When WMoSSe3 in P3m1 is calculated with PBE+D3(BJ), the a is 3.245 Å, the cell length c is 12.60 Å, the density is 7.929 g cm⁻³, the average nearest-neighbor distance is 2.490 Å, the d_min(W–first shell) is 2.419 Å and the d_max from W to its first coordination shell is 2.537 Å.
We ran PET-OMat-S (machine-learned potential) on Sn2PbSi5 in Cmm2 and found that its G_VRH is 30.14 GPa and its isotropic Young's modulus in the Voigt–Reuss–Hill (VRH) scheme is 76.80 GPa.